Simulation summary

When the reaction HCOOH* → HCO* + OH* on Ru(0001) precovered with 2.5 acac per nm² (1.59 nm² cell, acac: acetylacetonate) is calculated with harmonic transition-state theory on RPBE//rev-vdW-DF2 (remark: the reactant is unbound in this method, so this means little), the log10(kf/s⁻¹) at 200 °C is 13.0, the log10(kf/s⁻¹) at 300 °C is 13.1 and the log10(kf/s⁻¹) at 400 °C is 13.1.
When substitutionally In-doped Zn2SnO4 (P4122) (6.25% of Zn sites, 1.5×10²¹ cm⁻³) (r2SCAN cell dimensions of the dopant-free crystal, periodic neutral dopants on 6-coordinate sites with O ligands, local point group 2, spin-orbit effects excluded) is calculated with HSE06 on r2SCAN geometries (remark: not checked against measurements; another form is close in energy, and other methods may prefer it), the εF − εc for the undoped host with a jellium background at matched electron concentration is 1.439 eV.
We ran LAK on r2SCAN geometries on an O atom (bonded to 1 In, 1 Ga and 1 Zn; 3.24 Å from the defect) at an O vacancy holding one H (charge +1; as H on metal; the missing O was bonded to 1 In, 1 Ga and 1 Zn; nearest metals Ga at 1.9 Å, Zn at 1.9 Å, In at 2.2 Å, Ga at 3.5 Å and Ga at 3.5 Å) in amorphous InGaZnO4 cooled from the melt at 3 K/ps (remark: such values missed their lab check; a learned potential made the glass) and found that its C_Q(¹⁷O) is 3.44 MHz.
When the recoil ejection of SiO from the surface of initially bare β-Si3N4(10-10), then modified (2 N replaced by 3 O: 0.8 per nm²) (kick along the outward normal to the group SiO as a whole with ligands that it shared with its neighbours, which has 3 Si-N and 1 O-Si bonds to the surface and whose Si lies 1.21 Å below the highest atom, 1.32 nm² cell at 0 K) is calculated with HSE06 on r2SCAN geometries (remark: not checked against measurements), the frozen-geometry removal energy E_rem of neutral SiO is 12.61 eV.
We ran ωB97X-D3(BJ) on the gas-phase silylation BCl3 + Si2H6 → BCl2SiH3 + SiH3Cl and found that its ΔrS(298 K, 1 bar) is 19.3 J/(mol K).
We ran ωB97M-V//ωB97X-D3(BJ) on the gas-phase dissociative ionization e⁻ + WO2(OtBu)2 → WO(OtBu)2⁺ + O + 2 e⁻ (remark: not checked against measurements) and found that its thermochemical threshold at 0 K is 13.72 eV.
We ran HSE06 on r2SCAN geometries on a Ga atom (bonded to 5 O; 3.66 Å from the defect) at interstitial H (charge -1; as H on metal; nearest metals In at 1.8 Å, In at 2.2 Å, Ga at 2.7 Å, Zn at 2.8 Å and Ga at 2.9 Å) in a-InGaZnO (In:Ga:Zn = 2:1:2) (remark: such values missed their lab check; a learned potential made the glass; usually not the lowest form at this charge) and found that its ⁷¹Ga quadrupolar coupling constant C_Q is 10.3 MHz.
We ran HSE06 at r2SCAN's lattice on a P-site vacancy next to N incorporated on the P sublattice in GaP (C1-symmetric defect with net charge -1) and found that its average N–Ga bond length (4 bonds of the defect N, 64-site supercell, single k-point) is 2.048 angstrom.
We ran r2SCAN meta-GGA on an O atom (bonded to 2 Ga and 2 Zn; 3.05 Å from the defect) at an O vacancy holding two H (charge +2; as one H on metal and a hydroxyl; the missing O was bonded to 2 Ga and 1 Zn; nearest metals Ga at 1.9 Å, Ga at 1.9 Å, Ga at 3.5 Å, Zn at 3.8 Å and Ga at 3.8 Å) in amorphous Ga-Zn-O with Ga:Zn = 1:1 (remark: such values missed their lab check; a learned potential made the glass; includes a lasting rearrangement of the glass; the sign means little, as η is near 1) and found that its C_Q(¹⁷O) is 2.78 MHz and its asymmetry parameter η of the electric field gradient tensor is 0.93.
We ran rev-vdW-DF2//r2SCAN+rVV10 on the etch reaction CdF2(s) + 2 CO(g) → CdF2(CO)2(g) of bulk CdF2 (Fm-3m) (remark: only r2SCAN+rVV10 has a lab check's verdict) and found that its energy change of the overall reaction per etched atom is 2.18 eV.
We ran ωB97M-V//ωB97X-D3(BJ) on the gas-phase dissociative electron attachment e⁻ + Ti(CH2tBu)Cl3 → Ti(CH2tBu)Cl2 + Cl⁻ (remark: not checked against measurements) and found that its thermochemical threshold at 0 K is 0.47 eV.
We ran HSE06 hybrid DFT on Mg on Al's site next to Zr on Al's site in wurtzite AlN (P63mc) (charge -1, spin 1/2, about Cs symmetry, nucleus: N with 3 Al at 1.86 to 1.87 Å and 1 Zr at 2.25 Å, 2.25 Å from the atom with the most spin) and found that its a_iso(¹⁴N) is -2.74 MHz, its nitrogen-14 anisotropic hyperfine parameter (A∥ − a)/2 is 1.49 MHz, its CQ(¹⁴N) is 0.33 MHz, its ηQ is 0.43, its ∫(ρ↑ − ρ↓) dV over the atom's Voronoi cell is 0.052 electrons and its s-orbital spin population in the atom's PAW sphere is -0.001 electrons.
When an O atom (of a hydroxyl; neighbours In at 2.18 Å (which has 5 O), In at 2.18 Å (6 O), In at 2.39 Å (6 O); H at 0.976 Å; 0.98 Å from the defect) at interstitial H (charge +1; as a hydroxyl; nearest metals In at 2.5 Å, In at 2.6 Å, In at 2.7 Å, Ga at 2.8 Å and Ga at 2.8 Å) in amorphous In-Ga-O with In:Ga = 1:1 is calculated with r2SCAN meta-GGA (remark: such values missed their lab check; a learned potential made the glass; includes a lasting rearrangement of the glass), the C_Q(¹⁷O) is -5.27 MHz and the asymmetry parameter η of the electric field gradient tensor is 0.56.
When the etch step (*Ge)(*Si)(*SiH)GeH + HF(g) → (*Ge)(*Si)GeHF + *SiH2 (HF breaking the Ge-Si dimer bond) on (100)-oriented Si0.5Ge0.5 with a 2×1 surface whose dimer atoms each carry one H (reacting Ge with initial Ge–H 1.54 Å, Ge–Si 2.40 and 2.46 Å and Ge–Ge 2.44 Å, 2.46 Å bond cleaved, 1.22 nm² supercell) is calculated with RPBE//r2SCAN+rVV10 (remark: r2SCAN+rVV10 missed its lab check on barriers; one random arrangement of the alloy), the Ea (from the adsorbed state) is 1.45 eV, the transition-state energy minus the sum of the isolated reactant energies is 1.48 eV, the back-reaction barrier is 1.60 eV and the overall activation energy (maximum energy increase from any state to any subsequent state) is 1.48 eV.
When As incorporated on the O sublattice in rutile SnO2 (+3 charge state, As relaxes to an interstitial-like position next to the vacated site) is calculated with HSE06 (partly with r2SCAN force constants) + T-matrix (remark: not checked against measurements; the defect's scattering is probably a little low; a charged defect's resonance can depend on the cell's size), the frequency of the lowest phonon-scattering resonance, sharp or broad, determined from scattering phase shifts is 1.9 THz.
We ran PBEsol on HSE06 geometries on N on O's site with added H (charge 0; 6.8 Å into the amorphous InGaZn4O7 from the interface; nearest its centre are H at 1.4 Å, N at 1.4 Å and O at 1.6 Å) in a stack of a-Al2O3/a-InGaZn4O7 stack (remark: atoms' shifts narrowly missed their lab check; one small model of the interface; includes a wider rearrangement of the stack) and found that its defect-induced initial-state O 1s CLS of a single atom at 2.9 Å from the centre of the defect is 0.30 eV, its defect-induced initial-state In 3d CLS of a single atom at 2.9 Å from the centre of the defect is -0.34 eV, its defect-induced initial-state In 3d CLS of a single atom at 3.1 Å from the centre of the defect is -0.18 eV, its defect-induced initial-state Zn 2p CLS of a single atom at 3.3 Å from the centre of the defect is 0.10 eV, its defect-induced initial-state O 1s CLS of a single atom at 3.5 Å from the centre of the defect is -0.09 eV and its defect-induced initial-state In 3d CLS of a single atom at 3.5 Å from the centre of the defect is -0.18 eV.